At the PBEsol ΔSCF on r²SCAN+rVV10 geometries level, a C atom (in C3H10NSi; bonded to 3 H and Si; one of 3 alike) of reacted SiMe3(NHSiMe3) (split into C3H10NSi (on Hf) and C3H9Si (on O)) on bare, unpassivated (001) surface of the monoclinic polymorph of HfO2 (θ = 0.95 nm⁻²) (remark: its lab check passed, but had no case like this; the surface is metastable, as it has a lower form; other products may be lower) shows a C 1s BE (vs. E_vac of the adsorbate-free surface, one-point calibration to experiment) of 289.12 eV.

At the HSE06 ΔSCF on r²SCAN+rVV10 geometries level, a C atom (in a molecule with no bond to the surface; bonded to N and 3 C) of intact adsorbed tBuNH2 on (101) face of alpha-cristobalite SiO2 carrying 4.9 hydroxyls per square nanometre as single silanols (θ = 0.61 nm⁻²) (remark: its lab check passed, but had no case like this) shows a C 1s BE (vs. E_vac of the adsorbate-free surface, one-point calibration to experiment) of 291.71 eV.

According to HSE06 ΔSCF on r²SCAN+rVV10 geometries, a C atom (bonded to 3 H and N; C-N 1.46 Å) of intact adsorbed Zr(NMe2)4 on bare, unpassivated (-111) surface of the monoclinic polymorph of ZrO2 (θ = 0.75 nm⁻²) (remark: its lab check passed, but had no case like this; at best metastable, as a reacted form is lower) has a C 1s BE (vs. E_vac of the adsorbate-free surface, one-point calibration to experiment) of 290.74 eV.